DFT results

tantalum monophosphide (TaP) (No. 194)
functional: DFT (PBEsol)
average volume per atom: 15.5 Å3/atom

Zn4Se3Te (No. 8)
functional: DFT (LDA)
orientationally averaged effective hole mass (harmonic average): 0.199 m_e
GH: 29.76 GPa
aggregate Young's modulus Y (VRH): 77.69 GPa

vacancy-ordered double perovskite potassium hexachlorostannate(IV) (No. 225), +2% [111] uniaxial strain
functional: SCAN
theoretical energy band gap: 2.95 eV

pyrochlore indium digermanate, (110) plane strained biaxially by -1%
functional: DFT (PBE)
E(ε) − E(0): 2.083 meV per atom
average in-plane stress (σxx + σyy)/2 (tensile > 0): -3.096 GPa

PbHCl (No. 194)
functional: DFT (PBEsol)
remark: doubtful
electronic density of states near the Fermi level (within about 0.2 eV): 0.093 states/eV per atom

InGaSb2 (No. 156)
functional: DFT (PBEsol)
GH: 23.98 GPa
aggregate Young's modulus Y (VRH): 61.28 GPa
second-order elastic constant C11: 79.23 GPa
second-order elastic constant C12: 31.87 GPa
second-order elastic constant C13: 23.36 GPa
second-order elastic constant C33: 98.73 GPa

TiGe3O8 (No. 12), (010) plane strained biaxially by +2%
functional: PET-OMAD-S+D3(BJ) (machine-learned potential)
E(ε) − E(0): 8.351 meV per atom
average in-plane stress (σxx + σyy)/2 (tensile > 0): 6.696 GPa

CuInF4 (No. 65), [010], [100] shear strain component = +5.4%
functional: PBE+U
remark: doubtful
electronic density of states near the Fermi level (within about 0.2 eV): 0.203 states/eV per atom
spin polarization near EF: -76.65 %